{"formula": "Ca2Pt4CuP3", "sg": "P-4m2", "xc": "r2SCAN", "states at the Fermi level [per eV per atom]": 0.41}